Computed values

LaCrO3(001) grown on AlP(110) was studied in r²SCAN+rVV10 with HSE06 band edges, where its valence band offset ΔE_v (positive if lower in the substrate) equals -1.77 eV and its conduction band offset ΔE_c (positive if lower in the substrate) equals 0.370 eV.
Within r²SCAN+rVV10, RhTe(10-10) on ZnGa2O4(110) is found to have a minimum interfacial distance of 2.04 Å and an interface dipole Δ of -0.899 eV.
P63mc AlN(0001)A on P-6m2 GaSe(0001) was studied in r²SCAN+rVV10, where its ideal work of separation equals 0.973 J/m2, its minimum interfacial distance equals 1.96 Å and its interface dipole Δ equals -0.420 eV.
BaAl2Te4(100) grown on CuGaSe2(103) was studied in r²SCAN+rVV10 with HSE06 band edges, where its valence band offset ΔE_v (positive if lower in the substrate) equals -0.542 eV and its conduction band offset ΔE_c (positive if lower in the substrate) equals 0.106 eV.
Within r²SCAN+rVV10, Cr3Si(100) on Nb4AlC3(0001), lattice match 2 is found to have an ideal work of separation of 4.66 J/m2, a minimum interfacial distance of 2.52 Å and a contact potential difference Φ(film) − Φ(substrate) of 0.0545 eV.
Within r²SCAN with HSE06 band edges, Al2O3 with an Ag3Sc metal gate (remark: a learned potential made the glass; doubtful) is found to have a Φ_Bp of 4.62 eV.
Within r²SCAN+rVV10, I4/mcm Cr5B3(001) on I-4 ZnAl2Se4(100) (remark: this method failed a lab check: work of separation) is found to have an ideal work of separation of 2.14 J/m2.
MgWO4(110) grown on zinc-blende BN(110) was studied in r²SCAN+rVV10 with HSE06 band edges, where its valence band offset ΔE_v (positive if lower in the substrate) equals -1.56 eV and its conduction band offset ΔE_c (positive if lower in the substrate) equals -2.54 eV.
tetragonal PbTiO3(100) on BaSnO3(110) was studied in r²SCAN+rVV10, where its ideal work of separation equals 2.03 J/m2, its minimum interfacial distance equals 1.84 Å and its interface dipole Δ equals -0.580 eV.
Na3OCl(100) on P(010) was studied in r²SCAN+rVV10, where its ideal work of separation equals 0.537 J/m2, its minimum interfacial distance equals 2.80 Å and its interface dipole Δ equals -1.22 eV.
BaZnO2(10-10) grown on Al4C3(0001) was studied in r²SCAN+rVV10 with HSE06 band edges, where its valence band offset ΔE_v (positive if lower in the substrate) equals -1.62 eV and its conduction band offset ΔE_c (positive if lower in the substrate) equals 0.217 eV.
Within DFT (r2SCAN), the (211) surface of theta-CuAl2 in I4/mcm is found to have a work function of 4.2 eV.
Within r²SCAN+rVV10, HfB2(10-11) on orthorhombic perovskite BaTiO3(100) is found to have a minimum interfacial distance of 2.09 Å and an interface dipole Δ of -0.0924 eV.
GaP(110) on Ca2Ta2O7(110) was studied in r²SCAN+rVV10, where its ideal work of separation equals 0.845 J/m2, its minimum interfacial distance equals 1.97 Å and its interface dipole Δ equals 1.28 eV.
Within r²SCAN+rVV10, Pmmn CuTe(001) on Cmcm Ca3VN3(001) is found to have a minimum interfacial distance of 2.70 Å and an interface dipole Δ of 2.01 eV.
Within r²SCAN+rVV10 with HSE06 band edges, Pnma BaCu2Se2(100) on P-4m2 InGaP2(112) [zincblende (110)] is found to have a valence band offset ΔE_v (positive if lower in the substrate) of 0.00144 eV and a conduction band offset ΔE_c (positive if lower in the substrate) of -0.0894 eV.
Li(110) on HfSi2(021), lattice match 3 was studied in r²SCAN+rVV10, where its ideal work of separation equals 1.97 J/m2, its minimum interfacial distance equals 2.49 Å and its contact potential difference Φ(film) − Φ(substrate) equals -1.65 eV.
Within r²SCAN+rVV10, CuPd(110) on Nb2O5(110) (B-type pentoxide structure) (remark: this method failed a lab check: a work of adhesion's change between two substrates) is found to have an ideal work of separation of 1.12 J/m2, an adhesion energy W_ad (capped at twice the metal's surface energy) of 1.12 J/m2 and a contact angle (CA) of 115 deg.
the (001) FeCo6Ga3 surface in P2_1/m, monoclinic was studied in DFT (r2SCAN), where its work function equals 4.5 eV.
Within r²SCAN+rVV10 with HSE06 band edges, BP(110) grown on As2Te3(201) is found to have a valence band offset ΔE_v (positive if lower in the substrate) of -0.570 eV and a conduction band offset ΔE_c (positive if lower in the substrate) of 0.715 eV.
the PtCoO2(11-20)/Zr3GeO8(101) interface was studied in r²SCAN+rVV10 with HSE06 band edges (remark: this method failed a lab check: a barrier's change between two metals on one substrate), where its Φ_Bn equals 2.73 eV and its Φ_Bp equals 2.98 eV.
Within r²SCAN+rVV10, NdZn(100) on Sb2S3(100) is found to have a minimum interfacial distance of 2.32 Å and an interface dipole Δ of -0.384 eV.
Fm-3m RbH(110) on R-3m Bi2Te2S(0001) was studied in r²SCAN+rVV10, where its ideal work of separation equals 0.211 J/m2, its minimum interfacial distance equals 3.42 Å and its interface dipole Δ equals -1.07 eV.
Within r²SCAN+rVV10 with HSE06 band edges, Mg3P2O8(011) grown on ZnO(11-20) is found to have a valence band offset ΔE_v (positive if lower in the substrate) of -1.42 eV and a conduction band offset ΔE_c (positive if lower in the substrate) of 3.31 eV.